Calculated properties

r2SCAN predicts that an O atom (bonded to 3 In and 1 Ga at 1.91 to 2.23 Å) in amorphous InGaZnO₄ with a low mass density of 5.24 g cm⁻³ (defect-free, quenched sample 8) (remark: such values missed their lab check; a learned potential made the glass) has a ¹⁷O quadrupolar coupling constant C_Q of -1.84 MHz and an EFG asymmetry parameter η of 0.85.